DFT results

| crystal | space group | theory | number of 3d electrons per copper atom in filled states | centre of gravity of the occupied Cu 3d states with respect to the Fermi energy [eV] | number of 4s electrons per gallium atom in filled states | centre of gravity of the occupied Ga 4s states with respect to the Fermi energy [eV] | number of 4p electrons per gallium atom in filled states | centre of gravity of the occupied Ga 4p states with respect to the Fermi energy [eV] |
|---|---|---|---|---|---|---|---|---|
| orthorhombic MgCu2Ga3 | Immm | DFT-r2SCAN | 9.7 | -3.68 | 1.2 | -6.44 | 2.4 | -3.75 |